Computed values

Pt, under 5 GPa pressure by WC → near-Fermi-level density of states (DOS, window half-width ≈ 0.2 eV) 1.757 states/eV per atom, mean carrier speed at the Fermi energy 4.381 10⁵ m/s, Drude plasma energy ħω_p averaged over directions 8.916 eV, orientationally averaged ρλ figure of merit 3.448 10⁻¹⁶ Ω m² [lab value: Pt (Fm-3m) at ambient pressure: plasma energy 5.1 eV]
TiLiO2 [I41/amd], lattice fixed to that of LiInO2 by PBE → net spin moment 0.2 μ_B/atom
fcc La, +2% biaxial (001) strain at constant perpendicular cell length by r2SCAN → bulk resistivity × MFP, basal plane 8.394 10⁻¹⁶ Ω m², c-axis resistivity–mean free path product 8.403 10⁻¹⁶ Ω m², mean in-plane stress σ_∥ (positive = tensile) 0.860 GPa
AlB2N2P [P3m1] by BLYP → incompressibility 180 GPa